Computed values

* (0001) face of beta-Si3N4 carrying 6.0 NH2 sites and 6.0 NH sites per nm², loss peak (mostly the antisymmetric C-H stretch of CH3 bonded to N; the lower in wavenumber of 2 such) in the infrared difference spectrum (after less before, reacting groups only, field normal to the surface, 20 cm-1 line width) of the step N-Hf(NH2)(NMe2)2* + NH3 → N-Hf(NH2)2(NMe2)* + HNMe2 (earlier: Hf(NMe2)4 binds at N-H and loses NMe2 as HNMe2, then NH3 replaces the grafted group's NMe2 with NH2, releasing HNMe2), 1.5 nm² supercell: r2SCAN+rVV10 (remark: not checked against measurements; the product may have lower forms) decrease in IR intensity per cell (single-line equivalent, matched by peak height) 23 km/mol